When a shorted capacitor of polar (Pca21) ZrO2 (001) between Al(111) electrodes (8 cation planes thick, fcc Al strained to fit the film, abrupt single-domain model, polarization counted from cubic fluorite) is calculated with r2SCAN+rVV10 (remark: not checked against measurements; the electrode is strained by up to 6.5%), the out-of-plane polarization at the film center normalized to the bulk value is 105 %.

We ran hybrid DFT (HSE06) on the Σ7 (111) twist grain boundary in diamond-cubic Si (remark: not checked against measurements; the cut leaves faces that lie above the crystal's plain ones; may depend on the cell's size) and found that its work of separation of the interface is 2.81 J/m2.

When the point defect Na(i) in ferroelectric lithium tantalate is calculated with hybrid DFT (HSE06) (remark: a lower state may be missing; the guest may have taken a host atom's site; a further charge may be stable; this method missed its lab check), the highest stable charge state is 1 e.

When the reaction H2O + SiH(OH)(AsH2)(SiH3) → Si(OH)2(AsH2)(SiH3) + H2 in aqueous solution (non-ionized species at 1 mol·L⁻¹ in pure water, solvent not modeled explicitly) is calculated with DLPNO-CCSD(T)/CBS//B3LYP-D4 plus ωB97M-V/SMD solvation (remark: checked against only a few measurements), the ΔG_rxn at 25 °C is -76.4 kJ mol⁻¹.